DFT results

Compound & Space group & Theory & Result \\
\hline
Al(N3)3 & R-3 & an optimally tuned hybrid (PBE-based) & calculated energy difference ΔE$_{g}$ between the smallest direct and fundamental band gaps using the optimally tuned (OT) hybrid 0.50 eV; tuned short-range exact-exchange mixing parameter 42.4 %; second central moment of the Wannier function used in the tuning procedure 2.31 Å² \\
Ag$_{2}$GaBS$_{4}$ & I$\bar{4}$ & an optimally tuned hybrid (PBE-based, with a spin-orbit correction) & calculated energy difference ΔE$_{g}$ between the smallest direct and fundamental band gaps using the optimally tuned (OT) hybrid 0.13 eV \\
Rb$_{3}$SbS$_{3}$ & P2$_{1}$3 & an optimally tuned hybrid (PBE-based, with a spin-orbit correction) & calculated energy difference ΔE$_{g}$ between the smallest direct and fundamental band gaps using the optimally tuned (OT) hybrid 0.09 eV \\
chalcopyrite Ga$_{0.5}$Al$_{0.5}$As & - & an optimally tuned hybrid (PBE-based, with a spin-orbit correction) & calculated energy difference ΔE$_{g}$ between the smallest direct and fundamental band gaps using the optimally tuned (OT) hybrid 0.00 eV \\
NaSi & P$\bar{4}$3n & an optimally tuned hybrid (PBE-based) & calculated energy difference ΔE$_{g}$ between the smallest direct and fundamental band gaps using the optimally tuned (OT) hybrid 0.03 eV; tuned short-range exact-exchange mixing parameter 27.2 %; second central moment of the Wannier function used in the tuning procedure 6.17 Å² \\
NaBaSb & P$\bar{6}$2m & an optimally tuned hybrid (PBE-based, with a spin-orbit correction) & calculated energy difference ΔE$_{g}$ between the smallest direct and fundamental band gaps using the optimally tuned (OT) hybrid 0.00 eV \\
Sr(HSO$_{4}$)$_{2}$·H$_{2}$O & C2 & an optimally tuned hybrid (PBE-based, with a spin-orbit correction) & calculated energy difference ΔE$_{g}$ between the smallest direct and fundamental band gaps using the optimally tuned (OT) hybrid 0.15 eV \\
C2O2N2S2 & C2/c & an optimally tuned hybrid (PBE-based) & calculated energy difference ΔE$_{g}$ between the smallest direct and fundamental band gaps using the optimally tuned (OT) hybrid 0.00 eV; tuned short-range exact-exchange mixing parameter 30.3 %; second central moment of the Wannier function used in the tuning procedure 1.96 Å² \\
CaMg2As2 & P-3m1 & an optimally tuned hybrid (PBE-based, with a spin-orbit correction) & calculated energy difference ΔE$_{g}$ between the smallest direct and fundamental band gaps using the optimally tuned (OT) hybrid 0.53 eV \\
KHPO$_{3}$F & P2$_{1}$/c & an optimally tuned hybrid (PBE-based) & calculated energy difference ΔE$_{g}$ between the smallest direct and fundamental band gaps using the optimally tuned (OT) hybrid 0.09 eV; tuned short-range exact-exchange mixing parameter 38.8 %; second central moment of the Wannier function used in the tuning procedure 1.02 Å² \\
LiBaPO$_{4}$ & P6$_{3}$ & an optimally tuned hybrid (PBE-based, with a spin-orbit correction) & calculated energy difference ΔE$_{g}$ between the smallest direct and fundamental band gaps using the optimally tuned (OT) hybrid 0.16 eV \\
CsMg$_{4}$P$_{3}$ & P4/mmm & an optimally tuned hybrid (PBE-based, with a spin-orbit correction) & calculated energy difference ΔE$_{g}$ between the smallest direct and fundamental band gaps using the optimally tuned (OT) hybrid 0.08 eV \\
Li$_{2}$SrCa$_{2}$O$_{4}$ & R$\bar{3}$m & an optimally tuned hybrid (PBE-based, with a spin-orbit correction) & calculated energy difference ΔE$_{g}$ between the smallest direct and fundamental band gaps using the optimally tuned (OT) hybrid 0.32 eV \\
B$_{2}$O$_{2}$NH & Cc & an optimally tuned hybrid (PBE-based) & calculated energy difference ΔE$_{g}$ between the smallest direct and fundamental band gaps using the optimally tuned (OT) hybrid 0.00 eV; tuned short-range exact-exchange mixing parameter 37.5 %; second central moment of the Wannier function used in the tuning procedure 1.18 Å² \\
defect chalcopyrite CdIn$_{2}$Te$_{4}$ & I$\bar{4}$ & an optimally tuned hybrid (PBE-based, with a spin-orbit correction) & calculated energy difference ΔE$_{g}$ between the smallest direct and fundamental band gaps using the optimally tuned (OT) hybrid 0.00 eV \\
Ba$_{2}$AsI & R$\bar{3}$m & an optimally tuned hybrid (PBE-based, with a spin-orbit correction) & calculated energy difference ΔE$_{g}$ between the smallest direct and fundamental band gaps using the optimally tuned (OT) hybrid 0.00 eV \\